First-principles data

DFT-HSE06 predicts that interstitial H in 4H-silicon carbide (P63mc) (4H polytype, charge 0, spin 1/2, about C3v symmetry, nucleus: C with 4 Si at 1.88 to 1.89 Å, 2.31 Å from the atom with the most spin, mean of 3 alike) (remark: this charge is never the stable one) has an A_iso(¹³C) of 17.5 MHz, a ¹³C anisotropic hyperfine parameter b (A∥ = a + 2b) of 4.18 MHz, a net unpaired spin inside the atomic Voronoi polyhedron of 0.037 electrons, a l = 0 projected spin population in the atom's PAW sphere of 0.003 electrons and a Np↑ − Np↓ in the atom's PAW sphere of 0.019 electrons.

DFT-HSE06 predicts that O on C's site next to a vacancy of C in C (Fd-3m) (charge -1, spin 3/2, about Cs symmetry, nucleus: C with 3 C at 1.49 to 1.50 Å, 4.23 Å from the atom with the most spin, mean of 3 alike) (remark: the ground state is unsure) has an A_iso(¹³C) of 91.6 MHz, a ¹³C anisotropic hyperfine parameter b (A∥ = a + 2b) of 18.7 MHz, a net unpaired spin inside the atomic Voronoi polyhedron of 0.525 electrons, a l = 0 projected spin population in the atom's PAW sphere of 0.047 electrons and a Np↑ − Np↓ in the atom's PAW sphere of 0.308 electrons.